Calculated properties

LaAgTe2 (space group R-3m, no. 166); PET-OMat-S+D3(BJ) (machine-learned potential); Voigt–Reuss–Hill shear modulus: 12.29 GPa; polycrystalline Young's modulus (Hill): 33.95 GPa; elastic stiffness c11: 78.02 GPa; elastic stiffness c12: 38.15 GPa; elastic stiffness c13: 37.41 GPa; elastic stiffness c33: 55.61 GPa
Zn5Se4Te (space group Imm2, no. 44); Stillinger-Weber (force field); Voigt–Reuss–Hill shear modulus: 31.52 GPa; polycrystalline Young's modulus (Hill): 82.50 GPa; Voigt-Reuss-Hill Poisson ratio ν_VRH: 0.309; vL (polycrystal): 4.621 km s⁻¹; aggregate shear-wave velocity VS: 2.430 km s⁻¹; θD^el: 280.6 K
AlIn5Sb6 (space group Pmm2, no. 25); DFT-PBEsol; Voigt–Reuss–Hill shear modulus: 21.46 GPa; polycrystalline Young's modulus (Hill): 55.39 GPa; Voigt-Reuss-Hill Poisson ratio ν_VRH: 0.290; empirically estimated Vickers hardness: 3.241 GPa; vL (polycrystal): 3.643 km s⁻¹; aggregate shear-wave velocity VS: 1.980 km s⁻¹
Sr2CuAgP2 (space group P-6m2); DFT-PBEsol; Voigt–Reuss–Hill shear modulus: 42.50 GPa; polycrystalline Young's modulus (Hill): 105.5 GPa; elastic stiffness c11: 150.3 GPa; elastic stiffness c12: 48.35 GPa; elastic stiffness c13: 38.10 GPa; elastic stiffness c33: 86.86 GPa
CdCs2O2 (space group I4/mmm, no. 139); DFT-PBEsol; Voigt–Reuss–Hill shear modulus: 8.86 GPa; polycrystalline Young's modulus (Hill): 23.72 GPa; elastic stiffness c11: 29.28 GPa; elastic stiffness c12: 15.45 GPa; elastic stiffness c13: 22.97 GPa
Ge3SiO8 (space group Cmmm, no. 65); DFT-PBEsol; Voigt–Reuss–Hill shear modulus: 148.8 GPa; polycrystalline Young's modulus (Hill): 371.1 GPa; Voigt-Reuss-Hill Poisson ratio ν_VRH: 0.248; vL (polycrystal): 8.789 km s⁻¹; aggregate shear-wave velocity VS: 5.091 km s⁻¹; θD^el: 808.2 K
Mg2Na2SbP (space group P4/nmm, no. 129), (2,2) superlattice; PET-OMat-S (machine-learned potential); Voigt–Reuss–Hill shear modulus: 17.89 GPa; polycrystalline Young's modulus (Hill): 45.16 GPa; elastic stiffness c11: 68.61 GPa; elastic stiffness c12: 6.22 GPa; elastic stiffness c13: 19.27 GPa; elastic stiffness c33: 57.71 GPa
SnBiAgS4 (space group Imma, no. 74); PET-OMAD-S (machine-learned potential); Voigt–Reuss–Hill shear modulus: 18.52 GPa; polycrystalline Young's modulus (Hill): 50.48 GPa; Voigt-Reuss-Hill Poisson ratio ν_VRH: 0.363; vL (polycrystal): 3.916 km s⁻¹; aggregate shear-wave velocity VS: 1.817 km s⁻¹; θD^el: 211.7 K
PtIr3Mo4 (space group Cmm2, no. 35); PET-OMat-S (machine-learned potential); Voigt–Reuss–Hill shear modulus: 147.9 GPa; polycrystalline Young's modulus (Hill): 379.5 GPa; Voigt-Reuss-Hill Poisson ratio ν_VRH: 0.282; vL (polycrystal): 5.530 km s⁻¹; aggregate shear-wave velocity VS: 3.045 km s⁻¹; θD^el: 409.4 K
AlInCu2SSe3 (space group P1, no. 1); MACE-MPA-0+D3(BJ) (machine-learned potential); Voigt–Reuss–Hill shear modulus: 22.43 GPa; polycrystalline Young's modulus (Hill): 60.59 GPa; Voigt-Reuss-Hill Poisson ratio ν_VRH: 0.351; vL (polycrystal): 4.384 km s⁻¹; aggregate shear-wave velocity VS: 2.103 km s⁻¹; θD^el: 251.2 K
In2GaAl3As4Sb2 (space group Cm); DFT-PBEsol; Voigt–Reuss–Hill shear modulus: 29.35 GPa; polycrystalline Young's modulus (Hill): 75.27 GPa; Γ-point frequency of the computational cell's topmost phonon branch: 345.8 cm⁻¹; mixing energy relative to In3Al3As4Sb2 and Ga3Al3As4Sb2 in the Cm structure: 18.88 meV atom⁻¹; Voigt-Reuss-Hill Poisson ratio ν_VRH: 0.282; empirically estimated Vickers hardness: 4.432 GPa
Mg4S3O5 (space group R3, no. 146); DFT-PBEsol; Voigt–Reuss–Hill shear modulus: 44.80 GPa; polycrystalline Young's modulus (Hill): 116.2 GPa; Γ-point frequency of the computational cell's topmost phonon branch: 768.7 cm⁻¹; mixing energy relative to MgO2 and MgS2 in the Pa-3 structure: 19.53 meV atom⁻¹; Voigt-Reuss-Hill Poisson ratio ν_VRH: 0.297; vL (polycrystal): 7.178 km s⁻¹